* monoclinic Ca₂TiIrO₆ (space group P2₁/c): r2SCAN formation energy -2.65 eV atom⁻¹
* monoclinic BaPb₄Zr₅O₁₅ (space group Cm): r2SCAN formation energy -2.88 eV atom⁻¹
* Sc4Sb3S (space group Cmmm): r²SCAN+rVV10 formation energy -1.33 eV atom⁻¹
* Hf2Rh3Cd (space group P-3m1): r2SCAN formation energy -0.83 eV atom⁻¹
* Th3Si2S (space group Immm): r2SCAN formation energy -1.22 eV atom⁻¹
* orthorhombic Er₃InSe₂ (space group Immm): r2SCAN formation energy -1.51 eV atom⁻¹
* hexagonal Sc₂TlC (space group P6₃/mmc): r2SCAN formation energy -0.64 eV atom⁻¹
* orthorhombic Ca₂TiO₄ (space group Pbam): HSE06 formation energy -3.16 eV atom⁻¹